Crystal, Case, Theory, Remark, Ni 2p3/2 binding energy shift relative to the substrate peak [eV]
"bare NiSi(010), in the setting Pnma, whose b is the shortest axis", "surface Ni atom (bonded to H and 4 Si, and to Si of the adsorbate; 0.1 Å below the adsorbate-free surface's top heavy atom) beside reacted SiH2 (split into SiH (on Ni and Si) and H (on Ni)), coverage 0.89 per nm²", RPBE ΔSCF on r2SCAN+rVV10 geometries, "its lab check passed, but had no case like this; the thin slab distorts; the surface is metastable, as it has a lower form; other products may be lower", -0.68